Simulation summary

crystal & case & theory & remark & ΔE$_{ads}$ for the molecularly adsorbed state (negative = stable) [eV] \\
\hline
W(110) (clean surface) & tetrakis(dimethylamido)hafnium adsorbed on a full inhibitor layer of 3-hexyne (bound by hexyne → C6H9* + ½ H2; 3.4 per nm²), less one molecule per cell,, 1.48 nm² cell & r2SCAN+rVV10 & not checked against measurements & -0.89 \\
OH-terminated a-SiO$_2$ (4.1 groups/nm²) following O–H* + Mo[NC(CH3)3]2[N(CH3)2]2(g) → O–Mo[NC(CH3)3]2[N(CH3)2]* + HN(CH3)2(g) & H2 adsorbed, 1.45 nm² cell & ωB97M-V//r2SCAN+rVV10 & not checked against measurements; one patch of a glass that a learned potential made; the slab has a lower form & -0.08 \\
Mo(110) (clean surface) & Mo(CO)6 adsorbed on a full inhibitor layer of C6H6 (bound by C6H6 → C6H5* + ½ H2; 2.6 per nm²), 1.54 nm² cell & rev-vdW-DF2//r2SCAN+rVV10 & not checked against measurements; it binds more strongly between the inhibitors & -0.44 \\
clean TiN(100) & tetrakis(dimethylamido)hafnium adsorbed on a full inhibitor layer of butanal (bound by butanal → C4H7O* + ½ H2; 5.6 per nm²), 1.78 nm² cell & r2SCAN+rVV10 & not checked against measurements & -0.67 \\
a-Al$_2$O$_3$ with a surface OH coverage of 7.2 per nm² & dicarbonyl(methylcyclopentadienyl)(nitrosyl)molybdenum adsorbed on a full inhibitor layer of aniline (bound by aniline + OH* → C6H6N* + H2O; 4.5 per nm²), 1.11 nm² cell & r2SCAN+rVV10 & not checked against measurements; one patch of a glass that a learned potential made; the slab has a lower form & -0.59 \\
Cu(111) (clean surface) & (cyclopentadienyl)tris(dimethylamido)hafnium adsorbed on a full inhibitor layer of methanesulfonic acid (bound by MeSO3H → CH3SO3* + ½ H2; 5.4 per nm²), 1.48 nm² cell & rev-vdW-DF2//r2SCAN+rVV10 & not checked against measurements; the reference layer relaxed to a lower form & -0.63 \\
amorphous Si3N4 with 4.3 NH2 and 4.3 NH per nm² & tricarbonyl(trimethylenemethane)ruthenium adsorbed on a full inhibitor layer of methanesulfonic acid (bound by MeSO3H + NH2* → CH3SO3* + NH3; 3.4 per nm²), less one molecule per cell,, 1.16 nm² cell & optB88-vdW//r2SCAN+rVV10 & not checked against measurements; one patch of a glass that a learned potential made; the slab has a lower form & -0.84 \\
Ru(0001) (clean surface) & tricarbonyl(trimethylenemethane)ruthenium adsorbed on a full inhibitor layer of hexanethiol (bound by HexSH → C6H13S* + ½ H2; 5.7 per nm²), 1.57 nm² cell & r2SCAN+rVV10 & not checked against measurements & -0.32 \\